DFT results

Ge3SnTa4 (Pm); PET-OMat-S (machine-learned potential); volume per atom: 19.4 Å³ per atom
As2MgNa2Zn (P-4m2); PET-OMat-S (machine-learned potential); volume per atom: 22.5 Å³ per atom
CNVW3 (Imm2), (010) plane strained biaxially by -1.5%; HSE06; volume per atom: 11.3 Å³ per atom
Hf2Co (I4/mcm); LDA; volume per atom: 16.7 Å³ per atom
F4La3LuS4 (Imm2); r²SCAN; volume per atom: 18.7 Å³ per atom
KNbS3 (Amm2); PBEsol; volume per atom: 22.9 Å³ per atom
AlGaS4Sr (P4/nbm); r²SCAN+D3(BJ)-ATM; volume per atom: 23.2 Å³ per atom
CdCu2SnTe4 (I-42m); PBEsol; volume per atom: 29.5 Å³ per atom